Calculations on Al(N(CH3)2)F2 adsorbate on NiAl(100) with Al termination with detailed balance with unit sticking on optB88-vdW//rev-vdW-DF2 (remark: the same calculation in rev-vdW-DF2 missed its lab check on binding energies) yield a log10 of the desorption rate constant in s⁻¹ (200 °C) of -14.8, a log10 of the desorption rate constant in s⁻¹ (300 °C) of -9.1 and a log10 of the desorption rate constant in s⁻¹ (400 °C) of -5.1.
Calculations on HCHO adsorbed on the ZrAl3(110) surface, D0₂₃ structure, Al-terminated with detailed balance with unit sticking on rev-vdW-DF2 (remark: this method missed its lab check on binding energies) yield a log10 of the desorption rate constant in s⁻¹ (200 °C) of -2.2, a log10 of the desorption rate constant in s⁻¹ (300 °C) of 1.0 and a log10 of the desorption rate constant in s⁻¹ (400 °C) of 3.3.
With detailed balance with unit sticking on r²SCAN+rVV10//rev-vdW-DF2, we obtain for Zr(N(CH3)2)3Cp adsorbed on Si-terminated ZrSi2(021) (axes c < a < b) (remark: the same calculation in rev-vdW-DF2 missed its lab check on binding energies) a log10 of the desorption rate constant in s⁻¹ (200 °C) of 5.5, a log10 of the desorption rate constant in s⁻¹ (300 °C) of 8.1 and a log10 of the desorption rate constant in s⁻¹ (400 °C) of 9.9.
With detailed balance with unit sticking on optB88-vdW//rev-vdW-DF2, we obtain for Ni(acac)2 adsorbed on Ni/Si-terminated NiSi(010) (axes b < a < c) (acac: acetylacetonate) (remark: the same calculation in rev-vdW-DF2 missed its lab check on binding energies) a log10 of the desorption rate constant in s⁻¹ (200 °C) of -20.6, a log10 of the desorption rate constant in s⁻¹ (300 °C) of -13.6 and a log10 of the desorption rate constant in s⁻¹ (400 °C) of -8.8.
With detailed balance with unit sticking on optB88-vdW//rev-vdW-DF2, we obtain for the CH2CH2CH2CHCH ring adsorbed on Pt(111) (remark: the same calculation in rev-vdW-DF2 missed its lab check on binding energies) a log10 of the desorption rate constant in s⁻¹ (200 °C) of 0.6, a log10 of the desorption rate constant in s⁻¹ (300 °C) of 3.7 and a log10 of the desorption rate constant in s⁻¹ (400 °C) of 5.8.
Calculations on the CH3I adsorbate on a Si/Ti-terminated (131) slab of C54-type TiSi2 (bulk axes a < b < c) with detailed balance with unit sticking on optB88-vdW//rev-vdW-DF2 (remark: the same calculation in rev-vdW-DF2 missed its lab check on binding energies) yield a log10 of the desorption rate constant in s⁻¹ (200 °C) of 3.8, a log10 of the desorption rate constant in s⁻¹ (300 °C) of 5.7 and a log10 of the desorption rate constant in s⁻¹ (400 °C) of 7.1.
With detailed balance with unit sticking on r²SCAN+rVV10//rev-vdW-DF2, we obtain for Ti(N(CH3)2)4* on Ti5Si3(0001) (Si/Ti-terminated) (remark: the same calculation in rev-vdW-DF2 missed its lab check on binding energies; run without spin, with rev-vdW-DF2's change with spin added) a log10 of the desorption rate constant in s⁻¹ (200 °C) of -13.9, a log10 of the desorption rate constant in s⁻¹ (300 °C) of -7.5 and a log10 of the desorption rate constant in s⁻¹ (400 °C) of -3.0.
Calculations on CH2CCHCHCHCCH adsorbed on the Rh (100) facet with detailed balance with unit sticking on r²SCAN+rVV10//rev-vdW-DF2 (remark: the same calculation in rev-vdW-DF2 missed its lab check on binding energies) yield a log10 of the desorption rate constant in s⁻¹ (200 °C) of -56.7, a log10 of the desorption rate constant in s⁻¹ (300 °C) of -43.0 and a log10 of the desorption rate constant in s⁻¹ (400 °C) of -33.4.
Calculations on cyclo[CH2CH2CH2CH2CH2] on the Sc/Si-terminated ScSi(010) surface (c < a < b setting) with detailed balance with unit sticking on rev-vdW-DF2 (remark: this method missed its lab check on binding energies) yield a log10 of the desorption rate constant in s⁻¹ (200 °C) of 11.3, a log10 of the desorption rate constant in s⁻¹ (300 °C) of 12.2 and a log10 of the desorption rate constant in s⁻¹ (400 °C) of 12.8.
Calculations on Ru(acac)2(CO)2 adsorbed on Ru(10-15) (acac: acetylacetonate) with detailed balance with unit sticking on rev-vdW-DF2 (remark: this method missed its lab check on binding energies; some starts fell apart, so it may be short-lived) yield a log10 of the desorption rate constant in s⁻¹ (200 °C) of -17.3, a log10 of the desorption rate constant in s⁻¹ (300 °C) of -10.5 and a log10 of the desorption rate constant in s⁻¹ (400 °C) of -5.7.
Calculations on MeCpH adsorbed on Si-terminated HfSi(210) (axes b < c < a) (MeCpH: 1-methylcyclopentadiene) with detailed balance with unit sticking on optB88-vdW//rev-vdW-DF2 (remark: the same calculation in rev-vdW-DF2 missed its lab check on binding energies) yield a log10 of the desorption rate constant in s⁻¹ (200 °C) of 5.7, a log10 of the desorption rate constant in s⁻¹ (300 °C) of 7.9 and a log10 of the desorption rate constant in s⁻¹ (400 °C) of 9.4.